DFT-PBEsol gives Ge2AlTaO6 (No. 166) a hole mass (harmonic mean over directions) of 0.650 m_e, a shear modulus (Hill average) of 83.45 GPa, a Young's modulus (Hill average) of 209.4 GPa, a Poisson's ratio (Hill average) of 0.255 and a longitudinal speed of sound in a polycrystal of 6.337 km/s.